Simulation summary

- LiAlSiS4 (I222): r2SCAN meta-GGA TD-DFT optical penetration depth δ$_p$ at λ = 30.4 nm 449.3 nm, TD-DFT optical penetration depth δ$_p$ at λ = 58.4 nm 24.8 nm, 30.4 nm reflectivity calculated with time-dependent DFT 0.16 %, 58.4 nm reflectivity calculated with time-dependent DFT 6.9 %, absorption length ratio L$_{abs}$(30.4 nm)/L$_{abs}$(58.4 nm) 18.1
- Al$_3$BS$_6$ (P2$_1$, monoclinic): r2SCAN meta-GGA TD-DFT optical penetration depth δ$_p$ at λ = 30.4 nm 284.3 nm, TD-DFT optical penetration depth δ$_p$ at λ = 58.4 nm 17.4 nm, 30.4 nm reflectivity calculated with time-dependent DFT 0.30 %, 58.4 nm reflectivity calculated with time-dependent DFT 13.6 %
- NiCrTiS$_4$ (nickel chromium titanium sulfide) (Imma, orthorhombic): r2SCAN meta-GGA TD-DFT optical penetration depth δ$_p$ at λ = 30.4 nm 35.1 nm, TD-DFT optical penetration depth δ$_p$ at λ = 58.4 nm 10.6 nm, 30.4 nm reflectivity calculated with time-dependent DFT 0.15 %, 58.4 nm reflectivity calculated with time-dependent DFT 19.7 %
- Li$_5$Si$_2$B$_{12}$ (P-1, triclinic): r2SCAN meta-GGA TD-DFT optical penetration depth δ$_p$ at λ = 30.4 nm 95.3 nm, TD-DFT optical penetration depth δ$_p$ at λ = 58.4 nm 18.7 nm, 30.4 nm reflectivity calculated with time-dependent DFT 0.35 %, 58.4 nm reflectivity calculated with time-dependent DFT 10.6 %